First-principles data

1. AuAg<sub>4</sub> (R-3m, No. 166): DFT-PBEsol (remark: without LO-TO splitting) highest optical phonon frequency at Γ 170 cm⁻¹
2. Ruddlesden–Popper Sr<sub>3</sub>Ti<sub>2</sub>O<sub>7</sub>, Co at the Ti position, 1 in 4: GAM (remark: doubtful: the moment doesn't fit the electron count, so bands are partly filled on this k-mesh) computed HOMO-LUMO energy gap ΔE<sub>HL</sub> 0.000 eV